{"formula": "4H-silicon carbide", "case": "started as P63mc (form 2)", "xc": "DFT-LDA", "remark": "doubtful: it includes the strain energy of another functional's geometry", "E − E(P3m1) [meV per atom]": -777.6}